I4/mcm Ta₂Si(112)/P3̄m1 SnSe₂(0001); r2SCAN+rVV10 (remark: this method failed a lab check: work of separation); ideal work of separation: 2.97 J m⁻²
P63/mmc Co(10-10) on P63/mmc MnTe(10-12); r2SCAN+rVV10 (remark: this method failed a lab check: work of separation); ideal work of separation: 1.92 J m⁻²
Cmcm Sr₂Ta₂O₇(010)/Pnma Sb₂Se₃(100); r2SCAN+rVV10; ideal work of separation: 0.32 J m⁻²; shortest distance across the interface: 2.80 Å; potential step due to the interface dipole: 0.15 eV
P4/mmm TiAl(110)/P4₂/mnm MgSb₂O₆(100); r2SCAN+rVV10 (remark: this method failed a lab check: work of separation); ideal work of separation: 3.69 J m⁻²
Pnma NiSi(001)/P6₃/mmc BaAgSb(101̄0); r2SCAN+rVV10 (remark: this method failed a lab check: work of separation); ideal work of separation: 1.22 J m⁻²
P-4m2 Si3Ge(210) [diamond structure (310)] on Pnma GeS(100); r2SCAN+rVV10; ideal work of separation: 0.71 J m⁻²; shortest distance across the interface: 2.18 Å; potential step due to the interface dipole: 0.45 eV
R-3m Bi2Se3(0001) on P21 HfZrO4(001) [ferroelectric hafnia (100)]; r2SCAN+rVV10; ideal work of separation: 0.35 J m⁻²; shortest distance across the interface: 3.02 Å; potential step due to the interface dipole: -0.56 eV
Zn(0001)/MgO(001) interface; r2SCAN+rVV10 (remark: this method failed a lab check: a work of adhesion's change between two substrates); ideal work of separation: 0.58 J m⁻²; effective work of adhesion min(W_sep, 2γ_metal): 0.58 J m⁻²; angle of contact: 89 °
C2/m Ni3Sn4(001) on P21/m HfTe3(001); r2SCAN+rVV10; ideal work of separation: 0.98 J m⁻²; shortest distance across the interface: 2.53 Å; work function difference (film minus the substrate): -0.47 eV
F-43m BP(100) on I4/mcm SrS2(001); r2SCAN+rVV10; ideal work of separation: 3.47 J m⁻²; shortest distance across the interface: 1.90 Å; potential step due to the interface dipole: 0.25 eV
I-4 ZnAl2Se4(100) on R-3m Ba3As2O8(01-15); r2SCAN+rVV10; ideal work of separation: 0.47 J m⁻²; shortest distance across the interface: 1.79 Å; potential step due to the interface dipole: 0.73 eV
I4/m Ti5Se4(110) on P-6m2 TaN(10-11); r2SCAN+rVV10; ideal work of separation: 2.41 J m⁻²; shortest distance across the interface: 2.24 Å; work function difference (film minus the substrate): -0.80 eV